BaLa2ThO6 in P-3m1, #164 by DFT (r2SCAN) -> formation energy -3.65 eV/atom
LiCr2VO7 in P1, #1 by r2SCAN+U -> formation energy -2.19 eV/atom
KH3CO in P21/m by DFT (r2SCAN) -> formation energy -0.70 eV/atom
Rb3TaTe4 in P-421c, #114 by DFT (PBE) -> formation energy -0.79 eV/atom